At the derived from HSE06, and from the study of doping limits (r²SCAN+rVV10, against HSE06's band edges) level, Ga2Te5 (I4/m, tetragonal) shows a Fermi energy range ΔE_F between the two doping limits of 1.11 eV.
At the derived from HSE06, and from the study of doping limits (r²SCAN, against HSE06's band edges) level, SnIrSe (Pbca) shows a Fermi energy range ΔE_F between the two doping limits of 1.63 eV.
At the derived from HSE06, and from the study of doping limits (r²SCAN, against HSE06's band edges) level, Cu2InBS4 (I-4, tetragonal) shows a Fermi energy range ΔE_F between the two doping limits of 1.38 eV.
According to derived from HSE06, and from the study of doping limits (r²SCAN+rVV10, against HSE06's band edges), Cu2ZnSiTe4 (I-4) has a Fermi energy range ΔE_F between the two doping limits of 0.53 eV.
According to derived from HSE06, and from the study of doping limits (r²SCAN+rVV10, against HSE06's band edges), Hg2ZnSe3 (Cc, monoclinic) has a Fermi energy range ΔE_F between the two doping limits of 1.34 eV.
According to derived from HSE06, and from the study of doping limits (r²SCAN, against HSE06's band edges), CuCd2GaTe4 (I-42m) has a Fermi energy range ΔE_F between the two doping limits of 0.73 eV.
According to derived from HSE06, and from the study of doping limits (r²SCAN+rVV10, against HSE06's band edges), In5SnSb3Te (P1, triclinic) has a Fermi energy range ΔE_F between the two doping limits of 0.30 eV.
At the derived from HSE06, and from the study of doping limits (r²SCAN+rVV10, against HSE06's band edges) level, Sr2ZnN2 (I4/mmm, tetragonal) shows a Fermi energy range ΔE_F between the two doping limits of 2.04 eV.
At the derived from HSE06, and from the study of doping limits (r²SCAN, against HSE06's band edges) level, Ga3AlN4 (Pm, monoclinic) shows a Fermi energy range ΔE_F between the two doping limits of 4.27 eV.
At the derived from HSE06, and from the study of doping limits (r²SCAN, against HSE06's band edges) level, CdZnGe2As4 (I-4, tetragonal) shows a Fermi energy range ΔE_F between the two doping limits of 1.06 eV.
At the derived from HSE06, and from the study of doping limits (r²SCAN+rVV10, against HSE06's band edges) level, kesterite Cu2ZnSnSe4 shows a Fermi energy range ΔE_F between the two doping limits of 0.50 eV.
At the derived from HSE06, and from the study of doping limits (r²SCAN, against HSE06's band edges) level, 2H-CuAlO2 shows a Fermi energy range ΔE_F between the two doping limits of 3.72 eV.
According to derived from HSE06, and from the study of doping limits (r²SCAN+rVV10, against HSE06's band edges), Ba2YInTe5 (Cmc21, orthorhombic) has a Fermi energy range ΔE_F between the two doping limits of 1.79 eV.
At the derived from HSE06, and from the study of doping limits (r²SCAN+rVV10, against HSE06's band edges) level, SiP (P63/mmc, hexagonal) shows a Fermi energy range ΔE_F between the two doping limits of 2.86 eV.
At the derived from HSE06, and from the study of doping limits (r²SCAN, against HSE06's band edges) level, Ga8SbAs7 (F-43m) shows a Fermi energy range ΔE_F between the two doping limits of 2.24 eV.
According to derived from HSE06, and from the study of doping limits (r²SCAN+rVV10, against HSE06's band edges), CsTm2Cu3Se5 (Cmcm) has a Fermi energy range ΔE_F between the two doping limits of 0.65 eV.